Task: estimate the GLLB-SC result for monoclinic ordered Mg0.2Cd0.8S0.6Te0.1Se0.3 (space group Pm, No. 6) (at 2 GPa).
Answer: effective mass of electrons 0.17 mₑ